tailed-C7 adsorbed on Rh(111), tailed-C7: a ring of six bare carbon atoms with a seventh on it by rev-vdW-DF2 => closest C(ads)–Rh(surf) contact 1.91 Å, largest C-C bond length inside the adsorbate 1.52 Å